PtNi3Ti3Sb4 (Cm, no. 8) by r²SCAN → ΔE_f -0.69 eV/atom
Al3PdRh2Hf3 (P-62m, no. 189) by PBEsol → ΔE_f -0.83 eV/atom
PtCoNb6 (Pm-3, no. 200) by SCAN (remark: doubtful: it includes the strain energy of another functional's geometry) → ΔE_f -0.30 eV/atom
AlBN2 (Aem2, no. 39) by rSCAN (remark: doubtful: it includes the strain energy of another functional's geometry) → ΔE_f -1.17 eV/atom
KU2S6 (Immm) by LDA (remark: doubtful: it includes the strain energy of another functional's geometry) → ΔE_f -1.30 eV/atom
BeCdPb2As4 (I-4) by HSE06 (remark: doubtful: it includes the strain energy of another functional's geometry) → ΔE_f -0.05 eV/atom
BaSiSb2O8 (C2/m, no. 12) by RPA@r2SCAN → ΔE_f -2.04 eV/atom
Fe7InN2 (P4/mmm) by PET-OMat-S (machine-learned potential) → ΔE_f -0.07 eV/atom
NiPrSi (P4/nmm, no. 129) by PBEsol → ΔE_f -0.73 eV/atom
iron sesquisulfide (P-31c, no. 163) by HSE06 → ΔE_f -0.30 eV/atom
SnHg3Se2Te2 (Cmm2) by BEEF-vdW → ΔE_f -0.08 eV/atom
Ti4TaCrB4 (P3m1) by PET-OMat-S (machine-learned potential) → ΔE_f -0.16 eV/atom
Pt2RhIr3 (P3m1, no. 156) by r²SCAN → ΔE_f 0.08 eV/atom
Co2Rh3Al4 (Pmmm) by PET-OMat-S (machine-learned potential) → ΔE_f -0.31 eV/atom
Zr3TiC3 (R3m, no. 160) by rMS-RPBEl (remark: doubtful: it includes the strain energy of another functional's geometry) → ΔE_f -0.78 eV/atom
Ti4HfSe10 (P-3m1, no. 164) by r2SCAN+rVV10 (remark: doubtful: it includes the strain energy of another functional's geometry) → ΔE_f -1.34 eV/atom
AgTbS2 (R-3m, no. 166) by MACE-MPA-0 (machine-learned potential) → ΔE_f -1.29 eV/atom
Ti2Br5Cl (Amm2, no. 38) by LDA (remark: doubtful: it includes the strain energy of another functional's geometry) → ΔE_f -1.61 eV/atom
VW3Te8 (P-6m2, no. 187) by LDA (remark: doubtful: it includes the strain energy of another functional's geometry) → ΔE_f -0.13 eV/atom
In4NAs3 (Pmm2) by HSE06 (remark: doubtful: it includes the strain energy of another functional's geometry) → ΔE_f -0.15 eV/atom
P2S2Se (Immm) by PET-OMat-S (machine-learned potential) → ΔE_f 0.14 eV/atom
In3PtPd (P2/m, no. 10) by mBEEF (remark: doubtful: it includes the strain energy of another functional's geometry) → ΔE_f -0.58 eV/atom
ZnNaP (P-6m2, no. 187) by r²SCAN → ΔE_f -0.51 eV/atom
In2Co2Ir2ZrHf (P-4m2, no. 115) by r²SCAN → ΔE_f -0.56 eV/atom
Ga3InP3Sb (P3m1, no. 156) by PBEsol → ΔE_f -0.21 eV/atom
In3GaP2Bi2 (Amm2) by MACE-MPA-0 (machine-learned potential) → ΔE_f -0.06 eV/atom
CaCu3SiGe3O12 (R-3) by MS1 (remark: doubtful: it includes the strain energy of another functional's geometry) → ΔE_f -1.68 eV/atom
Hg3STe2 (Imm2, no. 44) by WC → ΔE_f -0.19 eV/atom
Ir6WTi (P-6m2, no. 187) by r²SCAN → ΔE_f -0.60 eV/atom
NiLiNa2H6 (Fm-3m, no. 225) by RPA@PBEsol (remark: doubtful: it includes the strain energy of another functional's geometry) → ΔE_f -0.15 eV/atom
Hf2MnIn2S6 (C2/m, no. 12) by r²SCAN (remark: doubtful: it includes the strain energy of another functional's geometry) → ΔE_f -1.28 eV/atom
NbMoSi2C4 (P3m1), P3m1 order with 10% unlike pairs by PET-OMat-S (machine-learned potential) → ΔE_f 0.12 eV/atom